DFT results

compound, system, functional, remark, log10 of the attempt frequency for desorption of the volatile product in s⁻¹ at 250 °C, log10 of the first-order rate constant for desorption of the gaseous product in s⁻¹ at 250 °C
amorphous SiO2 surface with an OH density of 4.1 nm⁻², "reaction O-H* + Ru(EtCp)2 → O-Ru(EtCp)* + EtCpH (Ru(EtCp)2 = bis(ethylcyclopentadienyl)ruthenium) at a full inhibitor layer of benzotriazole (bound by benzotriazole + OH* → C6H4N3* + H2O; 2.1 per nm²), 1.45 nm² supercell, gas pressure 10 Pa", transition-state theory on r2SCAN+rVV10, not checked against measurements; one patch of a glass that a learned potential made; the separated products may be too high; the slab has a lower form; with estimated vibrations, 20.5, 10.9